{"compound": "La2Sc2O5", "space_group": "Imma", "system": "(110) surface, ending in ScO over LaO", "method": "r2SCAN meta-GGA", "work function Φ [eV]": 3.32}
{"compound": "antiperovskite SnMn3N(1 1 0) surface", "space_group": "Pm-3m", "system": "2 Mn termination above MnSnN", "method": "r2SCAN meta-GGA", "work function Φ [eV]": 3.94}